Computed values

bilayer GaSe (parallel, AbbA BccB stacking), with -4% biaxial strain applied, stacking notation starts at the bottom, capitals mark anions | rev-vdW-DF2 with spin-orbit coupling (remark: not checked against measurements) | mean electrostatic potential at the upper layer's atoms minus the lower's: -21.4 mV